First-principles data

Formula & Symmetry & Case & Theory & Minimum Cl-Ti distance [Å] & Minimum Cl-Al distance [Å] & Distance from Cl to the nearest ideal C lattice site (vacant) [Å] & Cl hop length [Å] \\
\hline
AlTi2C & P6_3/mmc, hexagonal & interstitial Cl (Cl_i) diffusion, at the highest saddle for 3D diffusion, Cl coordinated by 3 Ti and 3 Al, host C displaced off lattice sites & r²SCAN & 2.18 & 2.65 & 1.82 & 2.32 \\